* HgTe in P63/mmc, No. 194: r²SCAN+D4 ρ_calc 9.68 g/cm3, signed distance to the hull of all other phases (positive above) 154 meV per atom, D(EF) 0.41 per eV per atom [experiment: HgTe (coloradoite, F-43m): density = 8.07 g/cm³ (natural mineral, specific gravity)]